Formula, System, Theory, Remark, Distance from N to the nearest host atom [Å], Coordination number of N
an extra N atom in amorphous WSi2, "mean over cells, at the highest saddle of the easiest endless path", r²SCAN, a learned potential made the glass, 1.78, 3.7